r2SCAN run on RbH2PO3Se [Cm] finished: Vzz(Rb) = 2.41 ×10²¹ V/m², EFG asymmetry parameter η at the Rb site = 0.14, modulus of the rubidium nuclear quadrupole coupling e²Qq/h = 7.77 MHz, highest zero-field quadrupole resonance frequency of the Rb nuclei = 3.90 MHz, Vzz(H) = 2.45 ×10²¹ V/m², EFG asymmetry parameter η at the H site = 0.10
r2SCAN run on ZnGeAsP [I212121] finished: Vzz(P) = -7.37 ×10²¹ V/m², EFG asymmetry parameter η at the P site = 0.77
r2SCAN run on Na3MnRh3S8 [R-3m] finished: Vzz(Na) = -0.34 ×10²¹ V/m², EFG asymmetry parameter η at the Na site = 0.61, modulus of the sodium nuclear quadrupole coupling e²Qq/h = 0.848 MHz, highest zero-field quadrupole resonance frequency of the Na nuclei = 0.449 MHz, Vzz(Mn) = 1.78 ×10²¹ V/m², EFG asymmetry parameter η at the Mn site = 0.00
r2SCAN run on Ra2CaRuO6 [Fm-3m] finished: Vzz(Ru) = -6.38 ×10²¹ V/m², EFG asymmetry parameter η at the Ru site = 0.00, modulus of the ruthenium nuclear quadrupole coupling e²Qq/h = 70.9 MHz, highest zero-field quadrupole resonance frequency of the Ru nuclei = 21.3 MHz, Vzz(O) = 4.17 ×10²¹ V/m², EFG asymmetry parameter η at the O site = 0.50
r2SCAN run on Y2IrSn [P4/mmm] finished: Vzz(Y) = -0.95 ×10²¹ V/m², EFG asymmetry parameter η at the Y site = 0.00, Vzz(Sn) = -18.5 ×10²¹ V/m², EFG asymmetry parameter η at the Sn site = 0.00
r2SCAN run on MoFe2B [Cmcm] finished: Vzz(B) = -0.06 ×10²¹ V/m², EFG asymmetry parameter η at the B site = 0.62, modulus of the boron nuclear quadrupole coupling e²Qq/h = 0.055 MHz, highest zero-field quadrupole resonance frequency of the B nuclei = 0.029 MHz
r2SCAN run on La3Ir2Pd2Ge4 [Immm] finished: Vzz(Pd) = 18.7 ×10²¹ V/m², EFG asymmetry parameter η at the Pd site = 0.16, modulus of the palladium nuclear quadrupole coupling e²Qq/h = 298 MHz, highest zero-field quadrupole resonance frequency of the Pd nuclei = 89.0 MHz
r2SCAN run on Na4CuIn3O8 [C2/m] finished: Vzz(Cu) = -19.6 ×10²¹ V/m², EFG asymmetry parameter η at the Cu site = 0.04, modulus of the copper nuclear quadrupole coupling e²Qq/h = 104 MHz, highest zero-field quadrupole resonance frequency of the Cu nuclei = 52.0 MHz